Task: estimate the DFT-PBEsol result for ZrAlGa2 in P4/mmm.
Answer: volume 16.7 Å³ per atom

Q: What does DFT (LDA) give for Y3MoRu4 in P4/mmm?
A: The energy of formation is -0.14 eV per atom.

Task: estimate the PET-OMat-S (machine-learned potential) result for TaNbAl6 in P4/mmm.
Answer: lowest optical phonon at the zone centre (negative if imaginary) -164.8 cm⁻¹

Task: estimate the rVV10 result for AtCl3 in Cmc21 (+1.8% shear strain between [100] and [001]) (remark: doubtful: it relaxed to a cell whose proportions differ from the given one's by over 8%).
Answer: lowest optical phonon at the zone centre (negative if imaginary) 39.23 cm⁻¹

Q: What does PET-OMat-S (machine-learned potential) give for YSc2InN4 in Pmmm (+1.5% biaxial strain in the (010) plane)?
A: The energy relative to the unstrained cell is 5.841 meV/atom and the mean in-plane stress, positive in tension is 4.702 GPa.

Task: estimate the DFT (LDA) result for SnSi3 in P-6m2.
Answer: density of states within about 0.2 eV of the Fermi level 0.117 states/eV per atom

Q: What does DFT (r2SCAN) give for Li2RaPbSe4 in I-42m (on the lattice of Li2RaGeSe4)?
A: The lowest optical phonon at the zone centre (negative if imaginary) is 51.49 cm⁻¹.

Q: What does r2SCAN+D3(BJ)-ATM+SOC give for Lu3GeS2 in P-3m1 (on the lattice of Sc3GeS2)?
A: The density of states within about 0.2 eV of the Fermi level is 0.291 states/eV per atom.